Relaxed structures from a DFT study of interstitial H in amorphous In-Ti oxide (In:Ti = 5:1)

They can include metastable forms and reference structures, such as a clean host or a free molecule. Learned potentials proposed many of the starting structures, and made any amorphous part.

A periodic cell (HIn50O95Ti10, charge -1), relaxed in r2SCAN:
156
Lattice="12.6087 0 0 0 12.6087 0 0 0 12.6087" pbc="T T T"
In 4.757 3.695 0.036
O 8.512 9.67 0.085
In 2.697 0.676 0.343
In 11.937 2.088 0.296
O 10.783 0.081 0.364
O 0.031 4.169 0.376
O 6.677 7.143 0.373
O 1.054 9.76 0.41
O 6.548 0.43 0.808
O 6.696 3.854 0.806
O 11.406 6.918 0.752
In 3.053 9.946 0.849
In 12.379 11.333 0.805
In 8.719 0.219 1.045
O 0.727 0.662 1.114
O 3.995 2.021 1.228
O 1.85 6.928 1.253
O 4.53 5.632 1.444
In 7.913 6.048 1.545
O 8.625 2.192 1.629
O 11.009 9.871 1.568
In 1.613 4.709 1.691
Ti 9.225 9.658 1.75
O 5.603 9.887 1.866
In 5.214 11.998 1.939
O 9.868 5.188 2.034
O 3.124 11.945 2.018
O 11.385 2.196 2.343
In 6.656 2.479 2.408
O 8.806 7.939 2.392
O 8.656 11.365 2.494
Ti 11.324 6.507 2.709
O 3 9.361 2.919
O 1.671 2.971 2.957
In 9.869 3.336 3.02
O 12.547 8.011 3.048
O 0.416 10.976 2.958
O 12.515 5.254 3.057
Ti 4.79 5.531 3.168
O 6.707 5.886 3.229
O 5.543 0.923 3.338
O 5.029 3.664 3.298
In 2.133 7.485 3.293
In 0.215 1.197 3.419
In 3.574 2.117 3.357
O 2.71 5.401 3.508
Ti 5.092 9.267 3.562
Ti 11.876 9.642 3.559
O 4.495 7.475 3.844
In 2.366 11.182 3.867
O 7.919 3.328 3.952
O 9.993 9.75 3.994
O 4.64 11.026 4.111
O 2.115 0.675 4.291
O 10.484 6.744 4.319
O 6.715 9.018 4.387
In 8.729 7.998 4.54
In 9.496 11.787 4.523
In 1.11 4.328 4.622
O 11.485 12.52 4.583
O 8.34 0.874 4.81
O 12.482 2.611 5.04
In 7.091 4.887 5.048
In 5.415 0.082 5.246
O 10.09 3.651 5.256
O 12.399 9.538 5.306
O 5.107 5.304 5.376
O 2.165 7.507 5.363
O 4.257 1.869 5.51
Ti 8.624 2.437 5.653
O 8.376 6.217 5.863
O 1.82 11.209 5.987
O 0.12 5.543 6.083
In 4.139 7.126 6.081
O 2.187 3.436 6.204
In 10.566 5.642 6.172
O 4.251 9.334 6.228
In 12.242 11.431 6.318
O 6.771 11.637 6.317
In 2.394 0.974 6.401
In 6.596 9.54 6.447
In 4.258 3.738 6.453
In 0.53 7.814 6.54
O 8.523 8.726 6.523
Ti 11.664 2.243 6.58
O 7.273 3.242 6.624
O 9.952 11.376 6.617
O 9.861 1.744 6.919
O 4.039 12.15 6.912
O 0.082 0.763 7.079
O 11.174 7.711 7.175
Ti 3.033 10.312 7.165
O 3.443 5.583 7.385
O 5.958 7.617 7.364
In 1.358 4.695 7.745
In 10.046 9.49 7.715
O 1.888 8.959 7.847
O 12.09 3.407 7.93
In 8.02 6.76 7.93
In 9.23 0.118 8.099
O 9.845 5.556 8.15
O 11.923 10.335 8.171
In 5.78 11.976 8.247
O 2.237 1.659 8.31
O 4.933 3.284 8.441
O 0.799 6.63 8.53
O 6.774 10.101 8.526
O 7.333 0.8 8.622
O 4.087 10.373 8.791
In 7.023 2.993 8.868
O 1.431 11.567 9.007
O 6.735 5.443 9.119
In 5.256 8.674 9.118
In 4.409 5.296 9.231
In 11.202 6.867 9.193
O 9.229 8.149 9.248
In 0.578 0.917 9.382
O 10.918 0.95 9.365
O 2.427 4.216 9.546
O 3.692 7.349 9.513
O 9.428 11.068 9.477
Ti 1.908 7.816 9.595
In 3.59 2.125 9.736
In 10.827 3.242 9.777
O 8.794 3.253 9.835
Ti 0.261 10.231 9.758
O 4.783 0.294 9.855
O 12.304 8.399 10.295
In 8.075 9.723 10.299
In 3.136 11.474 10.318
O 1.964 9.481 10.421
O 11.621 5.225 10.515
O 6.645 8.141 10.541
O 0.065 2.51 10.747
O 2.18 0.729 10.936
In 10.31 12.332 10.94
O 6.371 2.491 10.986
In 1.072 4.473 11.116
In 6.947 6.141 11.145
O 12.144 11.261 11.083
O 1.663 6.708 11.183
O 6.495 10.805 11.243
In 6.416 0.326 11.267
O 4.935 5.399 11.26
H 3.887 2.622 11.379
O 8.515 0.626 11.578
In 8.199 3.022 11.966
O 10.303 3.076 12.038
O 8.611 5.32 12.126
O 3.836 11.518 12.264
In 3.506 6.589 12.434
O 4.151 8.555 12.393
O 2.707 4.471 12.541
In 10.712 5.125 12.495
In 0.387 7.894 12.469
In 6.219 9.116 12.564

A periodic cell (HIn50O95Ti10, charge -1), relaxed in HSE06:
156
Lattice="12.6087 0 0 0 12.6087 0 0 0 12.6087" pbc="T T T"
In 4.642 3.736 0.123
O 8.501 9.706 0.149
In 2.667 0.643 0.342
In 11.899 2.082 0.336
O 10.774 0.093 0.359
O 12.605 4.161 0.386
O 6.692 7.178 0.381
O 1.031 9.75 0.39
O 6.603 3.724 0.721
O 6.524 0.372 0.808
O 11.397 6.899 0.76
In 3.019 9.932 0.845
In 12.355 11.325 0.812
In 8.711 0.23 1.043
O 0.706 0.648 1.103
O 3.899 2.013 1.246
O 1.822 6.927 1.253
O 4.503 5.646 1.439
O 8.587 2.195 1.616
In 7.954 6.158 1.569
O 11.006 9.873 1.586
In 1.557 4.713 1.71
Ti 9.226 9.701 1.774
O 5.604 9.878 1.882
O 9.854 5.212 2.047
O 3.125 11.911 1.999
In 5.205 11.977 1.973
O 11.348 2.197 2.38
In 6.619 2.478 2.394
O 8.792 7.99 2.428
O 8.704 11.408 2.511
Ti 11.324 6.508 2.716
O 3.002 9.345 2.92
O 0.435 10.918 2.944
O 1.623 2.983 3.007
In 9.8 3.344 2.989
O 12.495 5.261 3.081
O 12.542 7.997 3.05
O 4.966 3.659 3.242
Ti 4.784 5.516 3.151
O 6.694 5.823 3.179
O 5.526 0.924 3.335
In 2.136 7.476 3.288
In 3.533 2.117 3.361
In 0.197 1.258 3.477
O 2.691 5.396 3.488
Ti 5.083 9.252 3.559
Ti 11.894 9.628 3.561
O 4.503 7.453 3.83
In 2.356 11.179 3.848
O 7.847 3.292 3.946
O 10.028 9.783 4.009
O 4.627 11.019 4.092
O 2.106 0.67 4.296
O 10.478 6.778 4.308
O 6.688 9.007 4.382
In 9.574 11.82 4.525
In 8.753 8.052 4.56
O 11.572 12.489 4.59
In 1.095 4.353 4.652
O 8.472 0.913 4.829
In 7.118 4.901 5.03
O 12.429 2.647 5.114
In 5.393 0.066 5.224
O 9.987 3.775 5.167
O 12.432 9.524 5.298
O 5.119 5.269 5.353
O 2.17 7.446 5.356
O 4.245 1.866 5.51
Ti 8.681 2.486 5.648
O 8.341 6.275 5.857
O 1.862 11.191 5.986
O 0.098 5.539 6.111
In 10.551 5.678 6.147
In 4.153 7.094 6.062
O 2.185 3.475 6.215
O 4.265 9.297 6.182
In 12.292 11.393 6.332
O 6.76 11.624 6.263
In 2.44 0.92 6.414
In 6.598 9.539 6.433
In 4.252 3.735 6.459
In 0.547 7.806 6.534
O 8.54 8.797 6.503
O 7.345 3.277 6.629
O 10.023 11.396 6.619
Ti 11.77 2.197 6.686
O 9.957 1.811 6.909
O 4.072 12.122 6.9
O 0.166 0.718 7.1
Ti 3.074 10.257 7.131
O 11.197 7.731 7.178
O 3.485 5.581 7.401
O 5.967 7.63 7.358
In 10.063 9.498 7.715
In 1.381 4.711 7.764
O 1.928 8.937 7.801
In 8.01 6.756 7.942
O 12.173 3.37 8.019
In 9.307 0.144 8.066
O 9.847 5.598 8.116
O 11.945 10.314 8.193
In 5.827 11.998 8.203
O 2.311 1.635 8.31
O 4.968 3.298 8.425
O 7.397 0.805 8.473
O 0.808 6.634 8.531
O 6.736 10.111 8.507
In 7.072 2.944 8.829
O 4.055 10.343 8.766
In 5.249 8.662 9.105
O 1.365 11.598 9.128
O 6.728 5.494 9.156
In 11.209 6.861 9.177
O 9.199 8.168 9.216
In 4.426 5.287 9.251
O 10.942 0.942 9.371
In 0.64 0.968 9.42
O 3.685 7.349 9.513
O 9.409 11.082 9.455
O 2.423 4.217 9.564
Ti 1.916 7.806 9.588
In 3.667 2.122 9.732
O 4.822 0.259 9.822
In 10.84 3.221 9.816
O 8.822 3.294 9.815
Ti 0.221 10.214 9.806
In 8.043 9.734 10.243
O 12.261 8.38 10.308
In 3.14 11.491 10.277
O 1.924 9.456 10.381
O 11.606 5.221 10.523
O 6.627 8.158 10.545
O 0.055 2.496 10.794
O 2.263 0.805 10.927
O 6.454 2.388 10.852
In 10.298 12.322 10.935
In 1.052 4.463 11.125
O 12.063 11.186 11.129
In 6.911 6.154 11.176
O 1.653 6.721 11.178
O 6.505 10.791 11.243
In 6.417 0.295 11.285
H 4.033 2.667 11.348
O 4.901 5.417 11.283
O 8.512 0.582 11.583
In 8.165 3.022 11.928
O 10.273 3.076 12.057
O 8.568 5.317 12.17
O 3.754 11.487 12.227
In 3.469 6.606 12.438
O 4.146 8.551 12.428
In 10.681 5.121 12.495
In 0.361 7.885 12.465
O 2.646 4.484 12.565
In 6.212 9.134 12.568
